Simulation summary

Crystal, Symmetry, System, Theory, Remark, Result
"SiO2(101) (α-cristobalite, 4.9 F/nm² termination + 2.5 adsorbed HF/nm²)", -, 1.63 nm² surface cell, r2SCAN+rVV10, "a rebuilt layer, which a real surface needn't reach", "average Bader charge, before surface modification, on surface O atoms that receive 1 added H -1.68 e; mean Bader charge of surface O bonded to 1 added H, after modification -1.47 e; mean d(O–Si) of intact back bonds, pre-modification, surface O receiving 1 added H 1.607 angstrom; mean O–Si back-bond length after modification, intact back bonds of surface O bonded to 1 added H 1.609 angstrom"
gas-phase dissociation MoCpF2 → MoF2 + Cp, -, -, r2SCAN-D4//ωB97X-D3(BJ), not checked against measurements; a ground state's spin is unsure, bond cleavage energy at 0 K 3.45 eV
β-Ga2O3, C2/m, "interstitial O, charge -1, spin 1/2, about Ci symmetry, nucleus: O with 2 Ga at 2.00 Å and 2 O at 2.13 Å, part of the defect and with the most spin", HSE06, this charge is never the stable one, principal component of A(¹⁷O) with the smallest absolute value 71.8 MHz; intermediate-magnitude principal value of the ¹⁷O hyperfine tensor 72.8 MHz; principal component of A(¹⁷O) with the largest absolute value -277 MHz; core spin-polarisation contribution to A_iso(¹⁷O) 102 MHz
"columnar-ordered Sc-substituted wurtzite AlN (Sc on 25% of cation sites, filled columns parallel to the c axis)", -, "σ = 0, Al36Sc12N48 supercell, monodomain", r2SCAN+rVV10, -, C11 332 GPa; C12 152 GPa; C13 127 GPa; C33 261 GPa; C44 107 GPa
gas-phase ligand exchange TiCpCl3 + BH3 → TiHCpCl2 + BH2Cl, -, -, ωB97X-D3(BJ), -, r_Ti–H (new bond in product 1) 1.65 angstrom; Mayer bond order of the new Ti-H bond in the first product 0.93; Hirshfeld partial charge on the Ti atom of the first product 0.33 e
alpha-AlF3, -, C_Al, r2SCAN with HSE06 band edges, an unsure finite-size correction; the host's gap may be too narrow; this method missed its lab check, ε(−/2−) − Ev 8.11 eV; Ec − ε(−/2−) 2.41 eV; ε(2−/3−) − Ev 9.03 eV; Ec − ε(2−/3−) 1.49 eV
a-InGaZnO4 at a low density of 5.24 g/cm³, -, "O atom (bonded to 1 In and 2 Zn at 1.90 to 2.05 Å), melt-quench model no. 2, without defects", r2SCAN with semicore states, "such values missed their lab check; a learned potential made the glass; the sign means little, as η is near 1", ¹⁷O QCC (C_Q) -4.83 MHz
individual Ir atom on a free-standing 1H-MoTe2 monolayer in which O occupies one Te site of the upper Te plane, -, at the site of strongest binding, r2SCAN+rVV10, -, "z − z_mid, with z_mid the mid-plane of the sheet -0.65 angstrom; Bader charge on the Ir atom -0.71 e; atomic moment of iridium by Hirshfeld analysis 0.03 Bohr magnetons; total magnetic moment 1 Bohr magnetons; shortest Ir–Mo distance d_min 2.36 angstrom; shortest Ir–Te distance d_min 2.57 angstrom"
a-InGaZnO (In:Ga:Zn = 5:1:3), -, metal with a share of the trapped electrons at interstitial H (charge -1; with two electrons trapped on metals), HSE06 on r2SCAN geometries, "such values missed their lab check, which had only other elements; a learned potential made the glass; most sites may ionize in a larger cell; some sites aren't minima in HSE06; most sites include a lasting rearrangement of the glass; most sites are probably less stable than at charge +1", "mean absolute ¹¹⁵In NQCC (C_Q) for 21 sites occupied by In 256 MHz; min. absolute ¹¹⁵In QCC (C_Q, 21 In sites) 132 MHz; upper end of the range of ¹¹⁵In C_Q magnitudes at 21 indium sites 453 MHz; 1σ scatter of absolute ¹¹⁵In C_Q values over 21 sites occupied by In 78 MHz; mean absolute ¹¹⁵In NQCC (C_Q) for the 4 sites with 3 O in the first coordination shell 341 MHz; mean absolute ¹¹⁵In NQCC (C_Q) for the 12 sites with 4 O in the first coordination shell 242 MHz"
wurtzite GaN with Li on 4.17% of the cation sites and Zr on 8.33% of the cation sites, -, "stress-free, one quasi-random Ga42Zr4Li2N48 cell, uniform polarization reversal through the layered hexagonal structure", LDA, not checked against measurements, "polarisation switching barrier 354.4 meV per formula unit; energy difference between the reversed and initial states at fixed dopant positions -0.6 meV per formula unit; ferroelectric polarization Ps along c, half of the total reversal 2P_s 131.1 μC/cm2"
NO on Si-terminated t-WSi2(112), -, surface cell area 1.24 nm², r2SCAN+rVV10//rev-vdW-DF2, not checked against measurements; the surface itself rearranges; lies above a mixture of thinner and denser layers in rev-vdW-DF2, "average E_ads at 8.0 adsorbates/nm², negative for exothermic adsorption -2.45 eV"
"EtSH adsorbed on fluorinated bixbyite Y2O3(111), with 3.1 bridging F per nm²", -, "coverage 0.52 per nm², reacted: split into C2H5S (on Y) and H (on O), 1 S-H bond opened", HSE06-D3//r2SCAN+rVV10, not checked against measurements; other products may be lower, reactive adsorption energy from the gas (negative if exothermic) -2.13 eV
the reaction Ti(CH3)Cl* → TiCl* + CH3* on Al-terminated γ-TiAl(110), -, -, rev-vdW-DF2, this method puts whole depositions too far uphill, ΔE_rxn (species adsorbed separately) 0.74 eV
H-terminated Si(110) except at the reaction site, -, "reaction SiH3Cl(g) → SiH3* + Cl* (dissociative adsorption) at two bonded surface atoms (bare Si and bare Si), 1.25 nm² surface cell", transition-state theory on HSE06-D3(BJ)//r2SCAN+rVV10 with a ωB97M-V cluster correction, r2SCAN+rVV10 missed its lab check on barriers, "log10 k (s⁻¹) for barrier crossing from the adsorbed state, 800 °C 10.8; log10 k (s⁻¹) for barrier crossing from the adsorbed state, 1000 °C 11.0"
surface reaction PtF6(ads) + H(ads) → PtF5(ads) + HF(ads) on Si-terminated PtSi(011) (lattice parameters b < a < c), -, -, harmonic transition-state theory on rev-vdW-DF2, "this method missed its lab check on barriers; the path may rise further; only an estimate, as no saddle converged; further bonds break past the saddle", "200 °C forward rate constant per site at unit coverages, log10(k/s⁻¹) 2.9; 300 °C forward rate constant per site at unit coverages, log10(k/s⁻¹) 4.7; 400 °C forward rate constant per site at unit coverages, log10(k/s⁻¹) 5.9; log10 of the site-normalized backward rate constant in s⁻¹ at unit coverages, 300 °C 0.0"
"tetragonal (P42/nmc) ZrO2 with La on 6.25% of the cation sites and compensating vacancies on 1.56% of the O sites, with the dopants filling adjacent cation planes in turn, normal to the polar phase's b axis", -, "stress-free, Zr30La2O63 cell", LDA, the same calculation in r2SCAN+rVV10 missed its lab check, total energy relative to the ferroelectric orthorhombic phase (Pca21) -12.5 meV per formula unit